Calculated properties

According to PBEsol, Au₈PbGe₃ (P-4m2, No. 115) (remark: doubtful: the cell and its end members may not have kept one structure) has a mixing energy relative to Au₂Pb and Au₂Ge in the Fd-3m structure of -9.988 meV/atom.
At the PET-MAD-S 1.6+D3(BJ) (machine-learned potential) level, the LuF₃(0001) surface (P-3c1, No. 165) (d_slab = 6.8 Å) shows a surface energy σ of 0.79 J m⁻².